According to PBE, a SrZrO₃(001) slab (Pnma) (5.8 Å thin film) has a theoretical band gap Eg of 3.57 eV.
According to LAK, B3 AlSb has a theoretical band gap Eg of 1.67 eV. Experiment gives AlSb (F-43m) a band gap of 1.6 eV (300 K).
According to PBE+D3(BJ), an atomically thin sheet of ordered Hf₀.₇₅Ti₀.₂₅Se₂ (C2/m) (2 ML) has a theoretical band gap Eg of 0.00 eV.
According to HSE06@PBE, monoclinic ZrO2 (P21/c) has a theoretical band gap Eg of 5.57 eV. Experimentally, ZrO2 (P21/c) has a band gap of 5.83 eV (monoclinic, direct).